Simulation summary

HSE run on K2SrSnBr6 [R3], neutral K_i, calculated in a cell of 30 atoms finished: maximum host-atom displacement Δr_max = 0.923 Å
SevenNet-l3i5 (machine-learned potential) run on As2Se3 [C2/m], Mn_As (6-fold site), 1-in-12 replacement (remark: doubtful: it includes the strain energy of another functional's geometry) finished: substitutional energy = -0.75 eV
HSE run on Ga6Se5S, two-dimensional structure (remark: doubtful) finished: valence band maximum below the vacuum level = 6.32 eV
PBEsol+SOC run on Ga3Al5As4Sb4 [P1], Ti_Al (site 1 of 5), 1-in-10 replacement (remark: doubtful: the moment doesn't fit the electron count, so bands are partly filled on this k-mesh) finished: cell spin magnetic moment = 0.833 Bohr magnetons, largest atomic spin magnetic moment = 0.597 Bohr magnetons, largest single-atom μ_orb (magnitude) = 0.011 Bohr magnetons
DD-RSH-CAM run on BaO6Br2 [C2/c], neutral V_Br, calculated in a cell of 36 atoms finished: calculated largest spacing between adjacent energy levels near the Fermi level = 6.708 eV, calculated energy separation between the highest filled and lowest empty states = 6.708 eV, cell spin magnetic moment = 1 Bohr magnetons, largest atomic spin magnetic moment = 0.416 Bohr magnetons
mBEEF run on (110)-oriented L10 PdCd surface, 6.4 Å thick finished: N(E) within ~0.2 eV of EF = 0.384 states/eV per atom
HSE run on Y2Zn2In [P4/mbm], Lu_Y, 1-in-12 replacement finished: N(E) within ~0.4 eV of EF = 0.534 states/eV per atom
r²SCAN run on PtNi3Al4 [I4/mmm], neutral Al_Pt, calculated in a cell of 32 atoms (remark: doubtful: a label or description may not fit the structure that was computed) finished: mean outward displacement of first-shell atoms from the defect site = 0.010 Å
HSEsol run on GeSb3Se6 [P1] finished: N(E) within ~0.4 eV of EF = 0.257 states/eV per atom
r²SCAN run on Pt2Te3 [C2/m], Ga substituting for Pt (next to 3 Pt and 3 Te), 1 in 12 finished: length of lattice vector a = 6.982 Å, lattice parameter b = 4.030 Å, c-axis lattice parameter = 17.95 Å, ⟨d⟩ from the doped site to its 6 NNs = 2.727 Å, volume change per atom = 0.726 %
GGA-PBEsol run on CaMg3Bi3 [R-3] finished: length of lattice vector a = 8.188 Å, c-axis lattice parameter = 21.98 Å
HSE12s run on TiRhPdGa [I-4m2], Sn_Ga, 1-in-8 replacement finished: N(E) within ~0.4 eV of EF = 0.430 states/eV per atom